With DFT-PBEsol, we obtain for NaScHf₂O₆ [No. 25] (at 4.5 GPa) a ΔV/V_0 of -3.007 %.
With DFT (LDA), we obtain for Ti₂VCu₃ [No. 156] (at 2 GPa) a ΔV/V_0 of -1.257 %.
With DFT-PBE, we obtain for Ba₃ZnP₂S [No. 123] (at 0.5 GPa) a ΔV/V_0 of -1.394 %.
Calculations on GaSc₃O₆ [No. 148] (at 3 GPa) with DFT-PBE yield a ΔV/V_0 of -2.109 %.
Calculations on ordered Ti₀.₂₅Zr₀.₇₅O₂ [No. 139] (at 4 GPa) with DFT-r2SCAN yield a ΔV/V_0 of -1.490 %.
With DFT-r2SCAN, we obtain for RuCoSi₄ [No. 166] (at 10 GPa) a ΔV/V_0 of -4.646 %.
With DFT-PBE, we obtain for CuFeP [No. 189] (at 2 GPa) a ΔV/V_0 of -1.307 %.
With r2SCAN+D3(BJ), we obtain for BiSbTe3 [P3m1] (at 1 GPa) a ΔV/V_0 of -2.963 %.
With DFT-PBE, we obtain for ordered Sn₀.₁₂₅Ge₀.₆₂₅Si₀.₂₅ [No. 160] (at 1.5 GPa) a ΔV/V_0 of -2.334 %.
Calculations on Sr3Mo2O9 [R-3c] (at 1.5 GPa) with DFT (LDA) yield a ΔV/V_0 of -1.440 %.
Calculations on ScNbO₄ [No. 115] (at 4 GPa) with DFT-PBE yield a ΔV/V_0 of -2.345 %.
Calculations on LaYGa₂O₆ [No. 155] (at 10 GPa) with DFT-PBE yield a ΔV/V_0 of -5.246 %.
Calculations on 10H-SiC [No. 156] (at 5 GPa) with DFT-r2SCAN yield a ΔV/V_0 of -2.090 %.
With DFT-PBE, we obtain for ScAlN2 [P3m1] (at 6 GPa) a ΔV/V_0 of -3.557 %.
With r2SCAN+D3(BJ), we obtain for ordered In₀.₅Ga₀.₅Se [No. 160] (at 2 GPa) a ΔV/V_0 of -5.804 %.
With DFT-PBEsol, we obtain for TaVSe₅ [No. 107] (at 1.5 GPa) a ΔV/V_0 of -3.206 %.
With DFT (LDA), we obtain for Sn₆C₅Ge [No. 156] (at 2 GPa) a ΔV/V_0 of -1.650 %.
Calculations on Sr2TaSnO6 [P4/mmm] (at 5 GPa) with DFT-PBE (remark: doubtful: the k-mesh, or the interpolation on it, may be too coarse) yield a ΔV/V_0 of -4.896 %.
Calculations on Mo₃ReS₈ [No. 187] (at 1.5 GPa) with PBE+D3(BJ) yield a ΔV/V_0 of -2.672 %.
Calculations on NiPtAsI [P3m1] (at 2 GPa) with DFT-PBE yield a ΔV/V_0 of -2.605 %.
With r2SCAN+D3(BJ), we obtain for W4S3Se4Te [P3m1] (at 0.5 GPa) a ΔV/V_0 of -1.102 %.
Calculations on Cd₆S₃Se₂Te [No. 123] (at 8 GPa) with DFT-PBE yield a ΔV/V_0 of -9.611 %.
With DFT-PBEsol, we obtain for CsW₃O₉ [No. 191] (at 2.5 GPa) a ΔV/V_0 of -1.308 %.
With PBE+D3(BJ), we obtain for NbWMo₂Se₈ [No. 156] (at 6 GPa) a ΔV/V_0 of -8.224 %.
With DFT-r2SCAN, we obtain for Mo2Ru3 [P-3m1] (at 10 GPa) a ΔV/V_0 of -3.134 %.
With DFT-r2SCAN, we obtain for Ti₂Mo₂CN [No. 119] (at 3 GPa) a ΔV/V_0 of -1.601 %.
Calculations on Cu₂CoSiS₄ [No. 121] (at 5 GPa) with DFT-PBEsol yield a ΔV/V_0 of -4.650 %.
Calculations on CuNiSeTe [R3m] (at 4 GPa) with DFT-PBEsol yield a ΔV/V_0 of -3.445 %.
With DFT-r2SCAN, we obtain for InGa2BN4 [P3m1] (at 4 GPa) a ΔV/V_0 of -2.042 %.
Calculations on ordered Ba₀.₅Sr₀.₅HfO₃ [No. 123] (at 9 GPa) with DFT-r2SCAN yield a ΔV/V_0 of -4.484 %.
With DFT-PBE, we obtain for CaOsO₂Se [No. 123] (at 12 GPa) a ΔV/V_0 of -10.20 %.
With DFT-PBEsol, we obtain for ordered KTa₀.₅Nb₀.₅O₃ [No. 123] (at 4 GPa) a ΔV/V_0 of -1.921 %.